| Crystal | Space group | Functional | Result |
|---|---|---|---|
| Fr2Tl2Pb | C2/c, #15 | DFT-r2SCAN | PDOS(E_F) of thallium 6s orbitals per eV per atom of Tl 0.031; PDOS(E_F) of thallium 6p orbitals per eV per atom of Tl 0.34; PDOS(E_F) of lead 6s orbitals per eV per atom of Pb 0.010; PDOS(E_F) of lead 6p orbitals per eV per atom of Pb 0.38 |
| Nb2GeSiSb2 | P-4m2, #115 | DFT-r2SCAN | DOS(E_F) 0.17 per eV per atom |
| GaI3 | P21/c, #14 | r²SCAN+rVV10 | average QTAIM atomic volume of Ga 15.9 Å3; average QTAIM atomic volume of I 48.3 Å3 |
| Ba4LaTa3O12 | Im-3m, #229 | DFT-r2SCAN | ε_2^inter(0.5 eV) 0.76; ε_2^inter(0.75 eV) 0.04; ε_2^inter(1 eV) 0.34; ε_2^inter(1.25 eV) 1.3; ε_2^inter(1.5 eV) 1.6; ε_2^inter(2 eV) 0.39 |
| YPtAg | P-1, #2 | DFT-r2SCAN | ω_p 3.61 eV; rms Fermi velocity ⟨v_F²⟩^(1/2) 4.92 ×10⁵ m/s; ρλ 20.1 ×10⁻¹⁶ Ω m²; minimum plasma frequency 3.29 eV; largest principal value of ω_p 3.97 eV; resistivity × MFP along the best axis 17.4 ×10⁻¹⁶ Ω m² |
| UPuFeIr | F-43m, #216 | DFT-r2SCAN | minimum plutonium–iron bond distance d_min 2.82 Å; minimum uranium–iridium bond distance d_min 2.82 Å; minimum uranium–plutonium bond distance d_min 2.82 Å |
| K2RuBr2Cl4 | Fmmm, #69 | DFT-HSE06 | calculated band gap 1.68 eV |
| Fe3GaAl | R-3m | DFT-r2SCAN | per-atom electron population of the occupied Al(3p) states 2.3; mean energy of the filled aluminum 3p states measured from the Fermi level -3.29 eV |
| RhAuIn2 | P4/mmm, #123 | DFT-r2SCAN | C11 150 GPa; C12 118 GPa; C13 119 GPa; C33 134 GPa; C44 21.4 GPa; C66 39.2 GPa |
| Ca2SiF8 | C2/m, #12 | DFT-r2SCAN | electron band mass 0.60 m₀ |
| MoF5 | C2/c, #15 | r²SCAN+U+rVV10 | hole effective mass along a direction 5° from [101] 6.6 m₀; hole effective mass along a direction 15° from [10−1] 11 m₀ |
| Co2NiGa | Cmcm, #63 | DFT-r2SCAN | cobalt electric field gradient (V_zz) -3.03 ×10²¹ V/m²; (V_xx − V_yy)/V_zz at the Co site 0.21; Co quadrupolar coupling constant C_Q (absolute value) 30.8 MHz; Co NQR frequency ν_NQR (highest line) 6.57 MHz; nickel electric field gradient (V_zz) -1.71 ×10²¹ V/m²; (V_xx − V_yy)/V_zz at the Ni site 0.34 |